First-principles data

Q: What does r2SCAN give for Nb3B3C (Cmcm)?
A: The resistivity at 300 K (a) is 24 μΩ cm, the resistivity at 300 K (b) is 55 μΩ cm and the resistivity at 300 K (c) is 23 μΩ cm.